Computed values

Within HSE, InAlP$_{2}$ (I$\bar{4}$2d) (under biaxial strain of -1.5% in the (001) plane) is found to have a lowest zone-center optical phonon frequency (negative if imaginary) of 85.25 1/cm.
COS (R3m) (P = 4.5 GPa) was studied in r²SCAN+D3(BJ), where its lowest zone-center optical phonon frequency (negative if imaginary) equals 173.8 1/cm.
Ba$_{2}$NF (R$\bar{3}$m) (P = 2 GPa) was studied in r²SCAN, where its lowest zone-center optical phonon frequency (negative if imaginary) equals 66.20 1/cm.
LaCuSeTe (R-3m) was studied in GGA-PBEsol, where its lowest zone-center optical phonon frequency (negative if imaginary) equals 38.34 1/cm.
MnCoPtNi (Pmmm) (under biaxial strain of +1.5% in the (001) plane, other dimensions fixed) was studied in r²SCAN, where its lowest zone-center optical phonon frequency (negative if imaginary) equals 144.8 1/cm.
Within SevenNet-0+D3(BJ) (machine-learned potential), NbPO$_{5}$ (P4/nmm) (under biaxial strain of +0.8% in the (100) plane) is found to have a lowest zone-center optical phonon frequency (negative if imaginary) of -31.09 1/cm.
Mg$_{3}$Zn$_{2}$O$_{5}$ (C2/m) (under biaxial strain of +0.75% in the (010) plane) was studied in rigid-ion Morse (force field), where its lowest zone-center optical phonon frequency (negative if imaginary) equals 144.8 1/cm.
Within GGA-PBEsol, L12 Pd$_{3}$Sn (under biaxial strain of +1% in the (110) plane) is found to have a lowest zone-center optical phonon frequency (negative if imaginary) of 108.7 1/cm.
Within GGA-PBEsol, ScAlN$_{2}$ (P$\bar{4}$m2) (under biaxial strain of -2% in the (001) plane) is found to have a lowest zone-center optical phonon frequency (negative if imaginary) of 255.3 1/cm, a direction-averaged lattice contribution to the thermal conductivity at room temperature of 85.52 W/(m K), a lattice thermal conductivity perpendicular to the c axis at room temperature of 101.0 W/(m K), a κ$_{L}$,c(300 K) of 54.63 W/(m K) and a direction-averaged lattice contribution to the thermal conductivity at room temperature with every element isotopically pure of 85.58 W/(m K).
Within r²SCAN, cubic BaFeO$_{3}$ (under biaxial strain of +2.4% in the (111) plane) is found to have a lowest zone-center optical phonon frequency (negative if imaginary) of -160.4 1/cm.
alpha-CO (P = 1 GPa) was studied in r²SCAN+D3(BJ), where its lowest zone-center optical phonon frequency (negative if imaginary) equals 60.10 1/cm.
Within PET-MAD-S 1.6 (machine-learned potential), La$_{6}$InPb$_{3}$ (Pmm2) is found to have a lowest zone-center optical phonon frequency (negative if imaginary) of 28.60 1/cm.
Ge$_{2}$As$_{2}$Te$_{5}$ (P$\bar{3}$m1) (-0.75% uniaxial deformation along [11$\bar{2}$0]) was studied in r²SCAN+rVV10, where its lowest zone-center optical phonon frequency (negative if imaginary) equals -75.27 1/cm.
YInGe2O7 (C2) (+2% biaxial strain in the (001) plane) was studied in GGA-PBEsol, where its lowest zone-center optical phonon frequency (negative if imaginary) equals 91.33 1/cm, its relative permittivity ε$_{r}$ (electronic contribution, averaged over directions) equals 3.797 and its directionally averaged long-wavelength refractive index equals 1.949.
Within PET-OMat-S (machine-learned potential), Mg$_{2}$Zn$_{3}$CdS$_{2}$Se$_{4}$ (P1) is found to have a lowest zone-center optical phonon frequency (negative if imaginary) of 51.34 1/cm.
Within GGA-PBEsol, AlBN$_{2}$ (Pmn2$_{1}$) (P = 4 GPa) is found to have a lowest zone-center optical phonon frequency (negative if imaginary) of 279.4 1/cm, a direction-averaged lattice contribution to the thermal conductivity at room temperature of 89.72 W/(m K) and a direction-averaged lattice contribution to the thermal conductivity at room temperature with every element isotopically pure of 91.89 W/(m K).
LuCuSi (P6$_{3}$/mmc) was studied in GGA-PBEsol, where its lowest zone-center optical phonon frequency (negative if imaginary) equals -78.60 1/cm.
Within GGA-PBEsol, CaSc$_{2}$SnO$_{6}$ (R3) is found to have a lowest zone-center optical phonon frequency (negative if imaginary) of 168.3 1/cm, a relative permittivity ε$_{r}$ (electronic contribution, averaged over directions) of 4.436, a directionally averaged long-wavelength refractive index of 2.106 and a linear birefringence (e-ray index minus o-ray index) of -0.072.
CaZnOS (P6$_{3}$mc) (-1.5% uniaxial deformation along [11$\bar{2}$0]) was studied in r²SCAN+D3(BJ), where its lowest zone-center optical phonon frequency (negative if imaginary) equals 72.43 1/cm, its relative permittivity ε$_{r}$ (electronic contribution, averaged over directions) equals 4.453 and its directionally averaged long-wavelength refractive index equals 2.110.
CsMgN$_{3}$O$_{6}$ (R3) was studied in r²SCAN, where its lowest zone-center optical phonon frequency (negative if imaginary) equals 83.86 1/cm, its relative permittivity ε$_{r}$ (electronic contribution, averaged over directions) equals 2.718, its directionally averaged long-wavelength refractive index equals 1.649 and its linear birefringence (e-ray index minus o-ray index) equals -0.041.
Within r²SCAN+D3(BJ)-ATM, K$_{2}$AlF$_{5}$ (P4/mmm) is found to have a lowest zone-center optical phonon frequency (negative if imaginary) of 100.8 1/cm, a relative permittivity ε$_{r}$ (electronic contribution, averaged over directions) of 1.819, a directionally averaged long-wavelength refractive index of 1.349 and a linear birefringence (e-ray index minus o-ray index) of 0.023.
D019 Ni$_{3}$In (under biaxial strain of +4.5% in the (11$\bar{2}$0) plane) was studied in GGA-PBEsol, where its lowest zone-center optical phonon frequency (negative if imaginary) equals 83.40 1/cm.
Ga3Al2P4Sb (R3m) was studied in GGA-PBEsol, where its lowest zone-center optical phonon frequency (negative if imaginary) equals 40.01 1/cm.
β-SeO$_{2}$ (under biaxial strain of -1.6% in the (001) plane) was studied in HSE06+D3(BJ), where its lowest zone-center optical phonon frequency (negative if imaginary) equals 49.13 1/cm.
Within PET-OMat-S (machine-learned potential), Zr4PdHg (P4/mmm) is found to have a lowest zone-center optical phonon frequency (negative if imaginary) of 65.44 1/cm.
Within HSE, L12 PtNi3 (Pm-3m) is found to have a lowest zone-center optical phonon frequency (negative if imaginary) of 145.6 1/cm.
Within PET-OMat-S+D3(BJ) (machine-learned potential), Rb$_{2}$PdH$_{6}$ (Fm$\bar{3}$m) is found to have a lowest zone-center optical phonon frequency (negative if imaginary) of 77.42 1/cm.
CsBaF$_{3}$ (R3c) was studied in GGA-PBEsol, where its lowest zone-center optical phonon frequency (negative if imaginary) equals 51.73 1/cm, its relative permittivity ε$_{r}$ (electronic contribution, averaged over directions) equals 2.291, its directionally averaged long-wavelength refractive index equals 1.513 and its linear birefringence (e-ray index minus o-ray index) equals -0.009.
Within PET-OMat-S (machine-learned potential), Ti$_{2}$MnB$_{6}$ (R$\bar{3}$m) is found to have a lowest zone-center optical phonon frequency (negative if imaginary) of 206.1 1/cm.
Within GGA-PBEsol, Ba2LaRuO6 (R-3) (uniaxial strain ε = -2% along [11-20]) (remark: not the ground state) is found to have a lowest zone-center optical phonon frequency (negative if imaginary) of 54.17 1/cm.
NiAgIn$_{4}$ (P4/mmm) was studied in BEEF-vdW, where its lowest zone-center optical phonon frequency (negative if imaginary) equals 60.03 1/cm.
Within GGA-PBEsol, Sn2CuIn (P4/mmm) is found to have a lowest zone-center optical phonon frequency (negative if imaginary) of -43.92 1/cm.